## InSb, film, in (110) orientation,, thickness ~12 Å, N replacing the outermost Sb atoms
PBE results
remark: doubtful
DOS within ~0.2 eV of E_F: 0.417 states/eV per atom

## Co2Rh(010) surface (Immm), 9.0 Å slab
PBE results
DOS within ~0.2 eV of E_F: 1.410 states/eV per atom
spin polarisation near the Fermi level: -58.59 %
largest atomic spin magnetic moment: 1.973 μB

## Cu2SrAs2(100) surface (I4/mmm), 4.1 Å slab
PBEsol results
DOS within ~0.2 eV of E_F: 0.459 states/eV per atom

## MnP-type PdSi(001) surface, 9.1 Å slab
r2SCAN results
DOS within ~0.2 eV of E_F: 0.459 states/eV per atom

## 1T-CrTe2 (P-3m1)
rev-vdW-DF2 results
DOS within ~0.2 eV of E_F: 0.505 states/eV per atom
mean Fermi velocity ⟨v_F⟩: 5.209 10⁵ m/s
spin polarisation near the Fermi level: 48.86 %
largest atomic spin magnetic moment: 2.667 μB

## IrNi2Cu (Pmmm), (110) surface, 4.2 Å film
PBE results
DOS within ~0.2 eV of E_F: 1.399 states/eV per atom
spin polarisation near the Fermi level: -28.26 %
largest atomic spin magnetic moment: 0.662 μB

## HfN(10-10) surface (P6_3/mmc), 10.8 Å slab
PBEsol results
DOS within ~0.2 eV of E_F: 0.380 states/eV per atom

## Al3NiPt (P3m1)
LDA results
DOS within ~0.2 eV of E_F: 0.216 states/eV per atom

## PtSn3Te8(10-10) surface (P-3m1), 7.4 Å slab
r2SCAN results
DOS within ~0.2 eV of E_F: 0.335 states/eV per atom

## AlNi, film, in (110) orientation,, thickness ~12 Å, Pt replacing the outermost Al atoms
PBEsol results
DOS within ~0.2 eV of E_F: 0.614 states/eV per atom

## TiGeSb, film, in (100) orientation,, thickness ~7 Å, Lu replacing the outermost Sb atoms
PBEsol results
DOS within ~0.2 eV of E_F: 0.842 states/eV per atom
spin polarisation near the Fermi level: 14.17 %
largest atomic spin magnetic moment: 0.329 μB

## PtCoGeSi(100) surface (P2_1), 4.8 Å slab
PBEsol results
DOS within ~0.2 eV of E_F: 0.862 states/eV per atom

## Hg, film, in (101) orientation,, thickness ~12 Å, Zn replacing the outermost Hg atoms
WC results
DOS within ~0.2 eV of E_F: 0.270 states/eV per atom

## LaRu2Si2 (I4/mmm)
PBE results
DOS within ~0.2 eV of E_F: 0.435 states/eV per atom

## Ni4Co(001) surface (C2/m), 10.5 Å slab
r2SCAN results
DOS within ~0.2 eV of E_F: 1.212 states/eV per atom
spin polarisation near the Fermi level: -75.92 %
largest atomic spin magnetic moment: 1.914 μB

## NbTiSiGe(010) surface (Cm), 7.2 Å slab
WC results
DOS within ~0.2 eV of E_F: 0.763 states/eV per atom

## WMo (Imma), (001) surface, 4.4 Å film
PBEsol results
DOS within ~0.2 eV of E_F: 0.858 states/eV per atom

## TiPtSi2 (Pmn21), (100) surface, 6.0 Å film
PBEsol results
DOS within ~0.2 eV of E_F: 0.623 states/eV per atom

## C40 TaSi2(0001) surface, 11.0 Å slab
LDA results
DOS within ~0.2 eV of E_F: 0.733 states/eV per atom

## Ag (R-3m), (11-20) surface, 7.2 Å film
PBEsol results
DOS within ~0.2 eV of E_F: 0.244 states/eV per atom

## SnNi3 (Pmmn)
PBE results
remark: doubtful
DOS within ~0.2 eV of E_F: 0.679 states/eV per atom

## Ti2CSi(010) surface (Pmc2_1), 14.1 Å slab
r2SCAN results
DOS within ~0.2 eV of E_F: 0.469 states/eV per atom

## SnAuNi2, film, in (110) orientation,, thickness ~9 Å, Bi replacing the outermost Sn atoms
PBE results
DOS within ~0.2 eV of E_F: 0.622 states/eV per atom

## NbTiSi4(110) surface (F222), 4.1 Å slab
PBE results
remark: doubtful
DOS within ~0.2 eV of E_F: 0.778 states/eV per atom